DFT results

[PBEsol ΔSCF on r2SCAN+rVV10 geometries] bare α-Al2O3(0001), C atom (bonded to 3 H and Si; one of 6 alike) of intact adsorbed SiMe3(NHSiMe3), coverage 0.73 per nm² (remark: not checked against measurements): core-level C 1s binding-energy shift (relative to C bonded to 3 H and Si in gaseous SiMe3(NHSiMe3)) = -0.35 eV